| formula | system | method | remark | result |
|---|---|---|---|---|
| amorphous Ni0.48Co0.29Fe0.11B0.12 alloy | - | DFT (r2SCAN) | a learned potential made the glass | specific heat capacity in the harmonic approximation at 500 K 0.453 J/g·K; specific heat capacity in the harmonic approximation at 600 K 0.459 J/g·K |
| a-Al0.47Si0.21Hf0.19Ti0.13O1.765 | - | r2SCAN+rVV10 | a learned potential made the glass | specific heat capacity in the harmonic approximation at 500 K 0.664 J/g·K; specific heat capacity in the harmonic approximation at 600 K 0.698 J/g·K |
| amorphous Co45B35Fe20 | - | DFT (r2SCAN) | a learned potential made the glass | specific heat capacity in the harmonic approximation at 100 K 0.219 J/g·K; specific heat capacity in the harmonic approximation at 150 K 0.329 J/g·K; specific heat capacity in the harmonic approximation at 200 K 0.403 J/g·K; specific heat capacity in the harmonic approximation at 250 K 0.454 J/g·K; specific heat capacity in the harmonic approximation at 300 K 0.488 J/g·K; specific heat capacity in the harmonic approximation at 400 K 0.531 J/g·K |
| a-Ge0.43Te0.57 | - | r2SCAN+rVV10 | a learned potential made the glass; this method failed its lab check; its conductivities tend to be low | Allen–Feldman κ at 600 K 0.154 W/mK |
| amorphous HfO2 | interstitial N | hybrid DFT (HSE06) | this method failed its lab check; a learned potential made the glass | standard deviation of the (+1/0) charge transition level above the VBM across sites 0.31 eV; standard deviation of the (0/-1) charge transition level above the VBM across sites 0.28 eV; standard deviation of the (-1/-2) charge transition level above the VBM across sites 0.49 eV; standard deviation of the (-2/-3) charge transition level above the VBM across sites 0.32 eV; standard deviation of the (+1/-1) charge transition level above the VBM across sites 0.22 eV; standard deviation of the (-1/-3) charge transition level above the VBM across sites 0.28 eV |
| a-La0.5Y0.22Hf0.16Zr0.12O1.64 | - | r2SCAN+rVV10 | a learned potential made the glass | volumetric mass density 6.411 g cm⁻³; Young's modulus 102.103 GPa; average number of nearest neighbors per cation 6.454; mean bond length 2.339 Å; formation energy per atom -3.744 eV/atom |
| a-Hf0.57Al0.28Si0.15O1.86 | - | DFT (r2SCAN) | a learned potential made the glass | static relative permittivity 12.827 |
| a-Ge0.08Sb0.29Te0.1Se0.53 | - | r2SCAN+rVV10 | a learned potential made the glass | specific heat capacity in the harmonic approximation at 500 K 0.257 J/g·K; specific heat capacity in the harmonic approximation at 600 K 0.258 J/g·K |
| a-Zn0.51Ga0.3Si0.19O1.34 | - | r2SCAN with HSE06's shift | a learned potential made the glass | index of refraction (n) for 633 nm light 1.834 |
| amorphous Ni0.52Nb0.19Si0.29 alloy | - | DFT (r2SCAN) | a learned potential made the glass | volumetric mass density 7.544 g cm⁻³; mean coordination number ⟨r⟩ 11.923; mean bond length 2.586 Å; formation energy per atom -0.412 eV/atom |
| a-Sn0.41Zn0.39Ga0.2O1.51 | - | r2SCAN+rVV10 | a learned potential made the glass; this method failed its lab check; its conductivities tend to be low | kAF (T = 300 K) 0.810 W/mK; thermal diffusivity at 300 K 0.313 mm²/s |
| a-Ge–O (33.3 at.% Ge and 66.7 at.% O) | Re dopant on a Ge site (Re_Ge), arithmetic mean over sites | hybrid DFT (HSE06) | this method missed its lab check; a learned potential made the glass | vertical defect level above Ev, charge state 0 to +1 1.67 eV; EC − Et, vertical transition 0 → +1 3.56 eV; vertical defect level above Ev, charge state 0 to -1 5.49 eV; EC − Et, vertical transition 0 → -1 -0.22 eV; vertical defect level above Ev, charge state -1 to 0 2.99 eV; EC − Et, vertical transition -1 → 0 2.25 eV |